Calculated properties

At the vdW-DF-C09 level, rubidium vanadium chloride (RbVCl6) (No. 12) shows an electron effective mass of 1.77 mₑ.
According to HSE06, cesium indium fluoride (Cs3InF4) (No. 160) has an electron effective mass of 0.64 mₑ.
According to r²SCAN, lead zinc selenide (PbZnSe2) (No. 122) (remark: doubtful: it relaxed to a cell whose proportions differ from the given one's by over 8%) has an electron effective mass of 0.42 mₑ.
At the PBEsol level, a free-standing 2D crystal of BiOI (biaxial strain ε_∥ = +0.75%) shows an electron effective mass of 0.18 mₑ.